{"compound": "fluorinated (-111) face of monoclinic-phase HfO2 carrying 18.3 fluorine atoms per square nanometer", "system": "surface Hf atom (bonded to 3 O and 4 F, and to O of the adsorbate; 2.2 Å below the adsorbate-free surface's top heavy atom) beside intact adsorbed dicobalt hexacarbonyl tert-butylacetylene, adsorbate coverage of 0.76 per nm²", "method": "HSE06 ΔSCF on r2SCAN+rVV10 geometries", "remark": "its lab check passed, but had no case like this; the surface is metastable, as it has a lower form; a bond of the surface opens; less sure, as electrons probably drifted into a level that the hole pulls down; less sure for a transition metal in a compound", "Hf 4f7/2 BE shift from the substrate signal [eV]": 0.99}